## Pb3GeS3Se in R3m, #160
r2SCAN results
formation energy from the elements: -0.51 eV per atom

## NaScAg2Cl6 in R3, #146
SevenNet-l3i5 (machine-learned potential) results
formation energy from the elements: -1.42 eV per atom

## TlNiScF6 in P312, #149
HSE06 results
remark: doubtful: it includes the strain energy of another functional's geometry
formation energy from the elements: -3.09 eV per atom

## Rb2Hg3Pb2S8 in P-1, #2
HSE06 results
formation energy from the elements: -0.44 eV per atom

## TaRuCu3Pt in Cc, #9
BLYP results
remark: doubtful: it includes the strain energy of another functional's geometry
formation energy from the elements: 0.00 eV per atom

## La2AgAuGa4 in Amm2, #38
HSE06 results
formation energy from the elements: -0.65 eV per atom

## ordered LiBr0.5I0.5 in P4/mmm, #123
PET-OMat-S (machine-learned potential) results
formation energy from the elements: -1.45 eV per atom

## SrVSbO6 in P-1, #2, P-1 configuration, 67% heteroatomic pairs
SCAN+rVV10 results
remark: doubtful: it includes the strain energy of another functional's geometry
formation energy from the elements: -2.43 eV per atom

## BaSrScTiO6 in F-43m, #216
SevenNet-l3i5 (machine-learned potential) results
formation energy from the elements: -2.97 eV per atom

## HfZr2Pt4Sb4 in I-42m
r2SCAN results
formation energy from the elements: -1.02 eV per atom

## Cs2PdSe2 in Immm, #71
LDA results
remark: doubtful: it includes the strain energy of another functional's geometry
formation energy from the elements: -0.93 eV per atom

## TaSn3S3Se5 in Pm, #6
PET-OMat-S (machine-learned potential) results
remark: doubtful: it includes the strain energy of another functional's geometry
formation energy from the elements: -0.46 eV per atom

## ZrRuFeAl in F-43m, #216
RPA@PBEsol results
remark: doubtful: it includes the strain energy of another functional's geometry
formation energy from the elements: -0.46 eV per atom

## AlTe3 in Cmcm
r²SCAN+D3(BJ) results
formation energy from the elements: -0.02 eV per atom

## BaCaMg4As4 in Cmmm, #65
LAK results
remark: doubtful: it includes the strain energy of another functional's geometry
formation energy from the elements: -0.87 eV per atom

## Fe2NiB3 in R32, #155
r2SCAN results
remark: doubtful: a missing or small moment may come from starting with too little spin, or none
formation energy from the elements: 0.11 eV per atom

## HfNb2Cu in P4/mmm, #123
WC results
formation energy from the elements: 0.11 eV per atom

## BaAu in Pnma
r²SCAN+D3(BJ) results
remark: doubtful: it includes the strain energy of another functional's geometry
formation energy from the elements: -0.77 eV per atom

## NiRu4 in I4/mmm, #139
MS0 results
remark: doubtful: it includes the strain energy of another functional's geometry
formation energy from the elements: 0.16 eV per atom

## CsRuO3 in R-3m
PBEsol results
formation energy from the elements: -1.29 eV per atom

## TiCuAg3Al in Amm2, #38
LDA results
remark: doubtful: it includes the strain energy of another functional's geometry
formation energy from the elements: -0.09 eV per atom

## antifluorite Be2Si
PET-OMAD-S (machine-learned potential) results
formation energy from the elements: 0.22 eV per atom

## Ba2BiCl in R-3m, #166
WC results
remark: doubtful: it includes the strain energy of another functional's geometry
formation energy from the elements: -1.55 eV per atom

## calcium peroxide in C2/c, #15
TM results
remark: doubtful: it includes the strain energy of another functional's geometry
formation energy from the elements: -2.11 eV per atom
experimental value: CaO2 (CaC2 type, I4/mmm): formation enthalpy = -157.5 kcal/mol, or -2.277 eV/atom (298 K)

## CsKMoBr6 in F-43m, #216
HSE06 results
remark: doubtful: it includes the strain energy of another functional's geometry
formation energy from the elements: -1.28 eV per atom

## MgBe2S3 in Cc, #9
optB86b-vdW results
formation energy from the elements: -1.30 eV per atom

## Ga2InB2As5 in Imm2, #44
PBEsol+D3 results
remark: doubtful: it includes the strain energy of another functional's geometry
formation energy from the elements: -0.02 eV per atom

## Hf3CdC2 in P63/mmc, #194
PET-MAD-S 1.6 (machine-learned potential) results
formation energy from the elements: -0.84 eV per atom

## cadmium sulphide in Cmcm, #63
RPA@r²SCAN results
formation energy from the elements: -0.65 eV per atom
experimental value: CdS (ZnS type): formation enthalpy = -162 kJ/mol, or -0.84 eV/atom

## manganese aluminum germanide in I4mm, #107
r2SCAN results
formation energy from the elements: -0.06 eV per atom

## Be2CuInTe4 in I-42m
r2SCAN results
formation energy from the elements: -0.38 eV per atom

## Y3TiAl2O9 in P-3m1, #164
PBEsol results
formation energy from the elements: -3.24 eV per atom